Simulation summary

| compound | space group | theory | reflectance at a wavelength of 450 nm [%] | reflectance at a wavelength of 550 nm [%] | reflectance at a wavelength of 633 nm [%] | reflectance at a wavelength of 650 nm [%] |
|---|---|---|---|---|---|---|
| RuNb7 | No. 139 | r2SCAN | 60 | 63 | 64 | 64 |